First-principles data

According to LDA, a bilayer of α-In2Se3 (fourfold side down) on α-In2Se3 (fourfold side up) in AcBbA AbBcA stacking (at -4% biaxial strain, sites lettered from the bottom, anions in capitals) (remark: not checked against measurements; a layer's own planes slip at some shifts, so it may keep its form only by symmetry) has a ΔE relative to AcBbA BcCaB stacking of 68.06 meV per unit cell and an interlayer separation measured between the facing planes of atoms of 3.708 Å.